Simulation summary

RPBE//rev-vdW-DF2 predicts that SiClI₃ on the Ni/Si-terminated (111) surface of NiSi (remark: the same calculation in rev-vdW-DF2 missed its lab check) has an adsorbate binding energy (negative = attractive) of 0.30 eV and a formation energy referenced to gas-phase HCl, SiH₄, HI and H₂ of -2.10 eV. rev-vdW-DF2 on r2SCAN+rVV10 geometries predicts that the reaction Al-O + H2O → Al-OH + H-O of one molecule with one Al-O bond in amorphous MgAl2O4 (at one 1.91 Å bond picked as typical, with the attacked Al bonded to 6 O, and the leaving O to 3 Al and 1 Mg at angles of 91°, 95° and 166° to the bond) (remark: the same calculation in r2SCAN+rVV10 missed its lab check on reaction energies; a learned potential made the glass; other bonds change too; the search is unsure in glasses with a metal) has a ΔE_rxn (vs. free molecule + empty glass, negative = favourable) of 0.05 eV. ωB97M-V//r2SCAN+rVV10 gives the reaction O-H* + HfI4 → O-HfI3* + HI at a full inhibitor layer of bis(dimethylamino)dimethylsilane (bound by SiMe2(NMe2)2 + H* → SiC4H12N* + C2H7N; 1.7 per nm²), less one molecule per cell, on amorphous HfO2 with 6.7 OH per nm² (1.19 nm² cell) (remark: not checked against measurements; from a constrained structure, not a true saddle; one patch of a glass that a learned potential made; the top may be a constrained point on the way into the layer) an apparent barrier (transition state vs. separated reactants) of -1.40 eV and a change in transition-state energy due to the inhibitor (inhibited − uninhibited, most favorable site on each) of 0.85 eV. r2SCAN+rVV10 predicts that the reaction [C2H3O2]* + AlMe3 → Me* + [C2H3O2]AlMe2 (AlMe3 = trimethylaluminium) at a full inhibitor layer of acetic acid (bound by AcOH + OH* → C2H3O2* + H2O; 3.4 per nm²), less one molecule per cell, on amorphous SiO2 with 4.1 OH per nm² (1.45 nm² cell) (remark: not checked against measurements; one patch of a glass that a learned potential made; the slab has a lower form) has a reaction energy from the separated reactants to the adsorbed products of -1.59 eV and a reaction energy between isolated reactants and isolated products of -1.13 eV. ωB97X-D3(BJ) gives gaseous Co(CO)2 (name: dicarbonylcobalt) an E_ZPE of 0.414 eV, a lowest harmonic wavenumber ν̃_min of 48 1/cm and a harmonic wavenumber of the highest-frequency mode of 2212 1/cm. In experiments on Si (Fd-3m), the defect level below the conduction band is 0.034 eV (for Li, donor, interstitial) and the defect level below the conduction band is 0.03 eV (single crystal, for Li, donor, interstitial). HSE06 + a hydrogenic model with r2SCAN's band mass gives lithium at an interstitial site (Liᵢ) in Si (silicon) (remark: a lower state may be missing; this method missed its lab check) a donor level (+/0) above Ev of 1.11 eV and a donor ionization energy (+/0) of 0.03 eV. PBE0-D3(BJ)//ωB97X-D3(BJ) gives the reaction Zn(CF₃)₂(g) + e⁻ → Zn(CF₃)⁺(g) + CF₃⁻(g) + e⁻ (remark: not checked against measurements) a thermodynamic threshold (T = 0 K) of 9.52 eV. harmonic transition-state theory on RPBE//rev-vdW-DF2 gives the elementary step CoH(PF₂)(PF₃)* → CoH(PF₃)* + PF₂* on CoAl(110) with mixed Al/Co termination (remark: may include the slab's own magnetism) a log10 of the forward rate constant in s⁻¹ at 200 °C of 6.3, a log10 of the forward rate constant in s⁻¹ at 300 °C of 7.5 and a log10 of the forward rate constant in s⁻¹ at 400 °C of 8.3. ωB97X-D3(BJ) gives gaseous TiCl3(O2CH)⁻ (doublet, anion of: trichloro(formato)titanium) a shortest distance from the central titanium atom to a ligand chlorine atom of 2.292 Å, a longest Ti(center)–Cl(ligand) distance of 2.302 Å, a shortest distance from the central titanium atom to a ligand oxygen atom of 2.076 Å, a longest Ti(center)–O(ligand) distance of 2.267 Å, a Cl-Ti-Cl bond angle (min.) of 105 degrees and a maximum Cl–Ti–Cl valence angle of 111 degrees. r2SCAN meta-GGA predicts that interstitial H in W2C in P-31m (another low site, H next to 6 W and 2 C, 2.10 Å from the nearest ideal W site) has a smallest ħω of the three localized H modes in a rigid host lattice of 33 meV, a H LVM energy (middle of 3 modes, fixed host) of 33 meV and a highest vibrational mode energy ħω of H (host atoms fixed) of 129 meV. r2SCAN meta-GGA gives Ga-doped Si₃Ge (P-4m2, 2.08% of Si sites substituted, 7.5×10²⁰ cm⁻³) (ordered alloy, periodic array of neutral dopants, site beside 2 Si and 2 Ge, at the undoped r2SCAN lattice, site symmetry mm2, no spin-orbit coupling) (remark: the same calculation in HSE06 missed its lab check; another form is close in energy, and other methods may prefer it) a conductivity effective mass along c for the undoped host with rigid bands at the same hole concentration of 0.343 mₑ and an optical effective mass in the plane normal to c of the pure host with the Fermi level rigidly shifted to give the same hole density of 0.344 mₑ. r2SCAN+rVV10 predicts that Ag ad-cluster of 4 atoms on Ru(0001) (lowest-energy flat-lying configuration) (remark: the program warned about an electronic state) has a r_min(Ag-Ag) within the cluster of 2.84 Å, a shortest distance to a surface Ru atom of 2.72 Å, a Q_Bader of the cluster of -0.01 e, a cluster net spin magnetic moment from Hirshfeld analysis of 0.0 μ_B and a cluster/support interaction energy with the isolated cluster kept at its adsorbed geometry (positive for attraction) of 7.90 eV.